1. AgCu4Sn in F-43m, cubic, Sb incorporated on the Sn sublattice (SbSn), 1 in 4: DFT (r2SCAN) substitutional energy 0.16 eV
2. Ba4Ga2O in P21/m, monoclinic, Si incorporated on the Ga sublattice (SiGa) (7-fold site), 1 in 8: MS-PBEl (remark: doubtful: it includes the strain energy of another functional's geometry) substitutional energy 0.09 eV
3. AuCaNSr in P21/m, monoclinic, Mg incorporated on the Ca sublattice (MgCa), 1 in 8: BEEF-vdW (remark: doubtful: it includes the strain energy of another functional's geometry) substitutional energy 0.61 eV
4. 2H-TaSe2 in P63/mmc, Ru substituting for Ta, 1 in 8: rVV10 substitutional energy 0.56 eV
5. Cd4Mg2S5Se in Cm, monoclinic, Al incorporated on the Cd sublattice (AlCd) (site 2 of 4), 1 in 12: MACE-MPA-0 (machine-learned potential) substitutional energy -0.53 eV
6. Co4CuTa in F-43m, cubic, Au incorporated on the Cu sublattice (AuCu), 1 in 4: DFT-PBEsol substitutional energy -0.16 eV
7. Pb6SSeTe4 in P1, triclinic, In incorporated on the Pb sublattice (InPb) (next to 2 S and 4 Te), 1 in 18: r2SCAN+rVV10 substitutional energy 0.52 eV
8. pyrite-type O2Sn in Pa-3, cubic, W incorporated on the Sn sublattice (WSn), 1 in 8: vdW-DF2 substitutional energy -1.36 eV